Computed values

ωB97M-V//r2SCAN+rVV10 predicts that the reaction Zr* + 4 F* + 2 C2H6(g) → Zr vacancy + ZrF2(C2H5)2(g) + 2 HF(g) at a top Zr atom (originally bonded to 6 F) on amorphous ZrF₄ (1.39 nm² slab cell) (remark: r2SCAN+rVV10 missed its lab check on which materials etch; one site of one small amorphous model) has an overall reaction energy per removed atom of 7.90 eV.